First-principles data

According to HSE06@PBE, the (010) facet of ordered Ga0.2Al0.8As (Cm, No. 8) (8.0 Å film) has a calculated VBM–CBM gap of 1.85 eV.